Computed values

Q: What does EAM (force field) give for trigonal Co2Pd3Ni intermetallic (P3m1, #156)?
A: The GH is 54.49 GPa, the Hill-averaged Young's modulus is 148.0 GPa, the single-crystal elastic constant C11 is 260.4 GPa, the single-crystal elastic constant C12 is 154.5 GPa, the single-crystal elastic constant C13 is 117.0 GPa and the single-crystal elastic constant C33 is 266.9 GPa.

Q: What does EAM (force field) give for Pd3Au3Cu2 (Immm)?
A: The GH is 38.92 GPa, the Hill-averaged Young's modulus is 107.9 GPa, the Poisson's ratio (Voigt–Reuss–Hill average) is 0.386, the vL (polycrystal) is 3.812 km s⁻¹, the isotropic aggregate VS is 1.641 km s⁻¹ and the θD^el is 224.4 K.

Task: estimate the SevenNet-l3i5 (machine-learned potential) result for monoclinic calcium nickel germanide Ca2Ni2Ge (C2/c, #15).
Answer: GH 28.27 GPa, Hill-averaged Young's modulus 74.01 GPa, Poisson's ratio (Voigt–Reuss–Hill average) 0.309, vL (polycrystal) 4.688 km s⁻¹, isotropic aggregate VS 2.464 km s⁻¹ and θD^el 306.0 K

Task: estimate the vdW-DF2 result for orthorhombic hafnium vanadium tin oxide HfVSn2O8 (Immm, #71).
Answer: GH 89.78 GPa, Hill-averaged Young's modulus 230.4 GPa, Γ-point frequency of the computational cell's topmost phonon branch 747.1 cm⁻¹, highest spin magnetic moment among all atomic sites 0.943 Bohr magnetons, excess enthalpy over a mechanical mixture of Cmmm VSnO4 and Cmmm HfSnO4 19.09 meV/atom and Poisson's ratio (Voigt–Reuss–Hill average) 0.283

Q: What does PET-MAD-S 1.6 (machine-learned potential) give for hexagonal BaAu3Bi3 intermetallic (P6_3/m, #176)?
A: The GH is 13.55 GPa, the Hill-averaged Young's modulus is 36.77 GPa, the single-crystal elastic constant C11 is 53.28 GPa, the single-crystal elastic constant C12 is 29.93 GPa, the single-crystal elastic constant C13 is 38.66 GPa and the single-crystal elastic constant C33 is 74.54 GPa.

Task: estimate the r2SCAN result for tetragonal Nb2Co2SiGe (P-4m2, #115).
Answer: GH 113.8 GPa, Hill-averaged Young's modulus 287.5 GPa, excess enthalpy over a mechanical mixture of F-43m NbCoGe and F-43m NbCoSi 0.433 meV/atom, Poisson's ratio (Voigt–Reuss–Hill average) 0.264, vL (polycrystal) 6.865 km s⁻¹ and isotropic aggregate VS 3.890 km s⁻¹

Q: What does PET-OMAD-S (machine-learned potential) give for tetragonal BaIr2BAs (I4mm, #107)?
A: The GH is 55.15 GPa, the Hill-averaged Young's modulus is 137.7 GPa, the single-crystal elastic constant C11 is 213.2 GPa, the single-crystal elastic constant C12 is 72.09 GPa, the single-crystal elastic constant C13 is 57.18 GPa and the single-crystal elastic constant C33 is 94.37 GPa.

Task: estimate the r2SCAN result for monoclinic rubidium sodium copper antimonide RbNaCuSb (P2_1/m, #11).
Answer: GH 11.41 GPa, Hill-averaged Young's modulus 29.60 GPa, Poisson's ratio (Voigt–Reuss–Hill average) 0.297, vL (polycrystal) 3.079 km s⁻¹, isotropic aggregate VS 1.655 km s⁻¹ and θD^el 178.5 K

Task: estimate the PET-OMat-S (machine-learned potential) result for Fe2CoNi2 (R-3m).
Answer: GH 58.07 GPa, Hill-averaged Young's modulus 156.4 GPa, single-crystal elastic constant C11 276.8 GPa, single-crystal elastic constant C12 135.4 GPa, single-crystal elastic constant C13 93.67 GPa and single-crystal elastic constant C33 328.3 GPa

Q: What does PET-MAD-S 1.6 (machine-learned potential) give for NbW2Mo3 (Cmmm)?
A: The GH is 95.11 GPa, the Hill-averaged Young's modulus is 244.3 GPa, the Poisson's ratio (Voigt–Reuss–Hill average) is 0.285, the vL (polycrystal) is 4.963 km s⁻¹, the isotropic aggregate VS is 2.723 km s⁻¹ and the θD^el is 357.6 K.

Task: estimate the r2SCAN+D3(BJ) result for monoclinic ScSbS3 (P2_1/m, #11).
Answer: GH 19.77 GPa, Hill-averaged Young's modulus 50.26 GPa and Poisson's ratio (Voigt–Reuss–Hill average) 0.272

Q: What does PET-OMat-S (machine-learned potential) give for Fe3Ni4Pd (Cmmm)?
A: The GH is 78.94 GPa, the Hill-averaged Young's modulus is 203.4 GPa, the Γ-point frequency of the computational cell's topmost phonon branch is 269.6 cm⁻¹, the excess enthalpy over a mechanical mixture of Cmmm Fe3Pd5 and Cmmm Fe3Ni5 is 15.68 meV/atom, the Poisson's ratio (Voigt–Reuss–Hill average) is 0.288 and the vL (polycrystal) is 5.435 km s⁻¹.

Task: estimate the SevenNet-l3i5 (machine-learned potential) result for monoclinic Zr4Ni8AlGaSb2 (C2/m, #12).
Answer: GH 42.49 GPa, Hill-averaged Young's modulus 116.2 GPa, Γ-point frequency of the computational cell's topmost phonon branch 330.4 cm⁻¹, excess enthalpy over a mechanical mixture of P-3m1 Zr2Ni4GaSb and P-3m1 Zr2Ni4AlSb -0.017 meV/atom, Poisson's ratio (Voigt–Reuss–Hill average) 0.368 and vL (polycrystal) 5.079 km s⁻¹

Q: What does PET-OMAD-S (machine-learned potential) give for tetragonal Rh2PdAl3 intermetallic (P4/mmm, #123)?
A: The GH is 69.22 GPa, the Hill-averaged Young's modulus is 183.7 GPa, the single-crystal elastic constant C11 is 282.3 GPa, the single-crystal elastic constant C12 is 108.3 GPa, the single-crystal elastic constant C13 is 158.6 GPa and the single-crystal elastic constant C33 is 189.1 GPa.

Task: estimate the MACE-MPA-0 (machine-learned potential) result for trigonal PdNiCuIn2 intermetallic (P3m1, #156).
Answer: GH 24.32 GPa, Hill-averaged Young's modulus 67.02 GPa, single-crystal elastic constant C11 124.2 GPa, single-crystal elastic constant C12 81.72 GPa, single-crystal elastic constant C13 60.56 GPa and single-crystal elastic constant C33 170.3 GPa

Task: estimate the EAM (force field) result for rhombohedral CoPt2Cu intermetallic (R-3m, #166).
Answer: GH 57.90 GPa, Hill-averaged Young's modulus 159.1 GPa, single-crystal elastic constant C11 315.5 GPa, single-crystal elastic constant C12 177.9 GPa, single-crystal elastic constant C13 149.4 GPa and single-crystal elastic constant C33 312.3 GPa

Task: estimate the PET-OMAD-S (machine-learned potential) result for rhombohedral CaLa2Ag2Al7 intermetallic (R3m, #160).
Answer: GH 35.97 GPa, Hill-averaged Young's modulus 91.91 GPa, Γ-point frequency of the computational cell's topmost phonon branch 335.8 cm⁻¹, excess enthalpy over a mechanical mixture of R-3m Ca3Ag2Al7 and R-3m La3Ag2Al7 0.559 meV/atom, Poisson's ratio (Voigt–Reuss–Hill average) 0.278 and vL (polycrystal) 4.873 km s⁻¹

Task: estimate the HISS result for Au3Al3Se5S (Cm).
Answer: GH 27.02 GPa, Hill-averaged Young's modulus 72.43 GPa, Γ-point frequency of the computational cell's topmost phonon branch 419.4 cm⁻¹, excess enthalpy over a mechanical mixture of R-3m AuAlS2 and R-3m AuAlSe2 7.466 meV/atom, Poisson's ratio (Voigt–Reuss–Hill average) 0.340 and vL (polycrystal) 4.024 km s⁻¹

Q: What does PBEsol give for monoclinic tin bismuth indium selenide Sn2Bi3InSe8 (C2/m, #12)?
A: The GH is 19.18 GPa, the Hill-averaged Young's modulus is 48.95 GPa and the Poisson's ratio (Voigt–Reuss–Hill average) is 0.276.

Task: estimate the PET-OMat-S (machine-learned potential) result for tetragonal TaPtZn2 intermetallic (P4mm, #99).
Answer: GH 65.58 GPa, Hill-averaged Young's modulus 170.2 GPa, single-crystal elastic constant C11 226.1 GPa, single-crystal elastic constant C12 101.8 GPa, single-crystal elastic constant C13 109.9 GPa and single-crystal elastic constant C33 173.9 GPa

Q: What does GAM give for tetragonal CdSe (cadmium selenide) (P4_2/mnm, #136)?
A: The GH is 11.68 GPa, the Hill-averaged Young's modulus is 31.58 GPa, the single-crystal elastic constant C11 is 46.17 GPa, the single-crystal elastic constant C12 is 26.82 GPa, the single-crystal elastic constant C13 is 28.19 GPa and the single-crystal elastic constant C33 is 64.61 GPa.
Experimentally, CdSe (P63mc) has a shear modulus of 15.3 GPa and a Young's modulus of 41 GPa (polycrystal, 298 K).

Task: estimate the PET-OMat-S (machine-learned potential) result for monoclinic NaSbSeS (P2/m, #10).
Answer: GH 21.62 GPa, Hill-averaged Young's modulus 54.59 GPa, Γ-point frequency of the computational cell's topmost phonon branch 218.1 cm⁻¹, Poisson's ratio (Voigt–Reuss–Hill average) 0.263, vL (polycrystal) 3.973 km s⁻¹ and isotropic aggregate VS 2.254 km s⁻¹

Q: What does PBEsol give for monoclinic CuAsO4 (C2/c, #15)?
A: The GH is 20.14 GPa, the Hill-averaged Young's modulus is 49.12 GPa and the Poisson's ratio (Voigt–Reuss–Hill average) is 0.219.

Q: What does PET-OMAD-S (machine-learned potential) give for rhombohedral Ba8Sr6Ir intermetallic (R-3, #148)?
A: The GH is 6.69 GPa, the Hill-averaged Young's modulus is 16.26 GPa, the single-crystal elastic constant C11 is 20.65 GPa, the single-crystal elastic constant C12 is 5.08 GPa, the single-crystal elastic constant C13 is 2.68 GPa and the single-crystal elastic constant C33 is 23.76 GPa.